a-InGaZnO₄ cooled at a rate of 270 × 10¹² K/s, O atom (bonded to 2 In and 2 Ga; 2.62 Å from the defect) at an O vacancy holding one H (charge -1; as H on metal; the missing O was bonded to 2 In and 2 Ga; nearest metals Ga at 1.8 Å, Ga at 2.3 Å, In at 2.5 Å, Zn at 3.4 Å and In at 3.5 Å) by HSE06 on r²SCAN geometries (remark: such values missed their lab check; a learned potential made the glass; the structure isn't a minimum in HSE06; it may ionize in a larger cell; metals trap two of the electrons, and in HSE06 such forms are almost never as stable as charge +1; includes a lasting rearrangement of the glass) → ¹⁷O QCC (C_Q) 4.18 MHz